With r2SCAN+rVV10, we obtain for a Cl atom (in Cl3Si; bonded to Si, and to Co of the surface; one of 2 alike) of the adsorbed product of the step SiCl4 → SiCl3* + Cl* on bare Co(0001) (coverage 1.19 per nm²) (remark: the product may have lower forms) a bond length Cl-Si of 2.16 Å, a bond length Cl-Co (to the surface) of 2.52 Å and a height above the adsorbate-free surface's top heavy atom of 2.6 Å.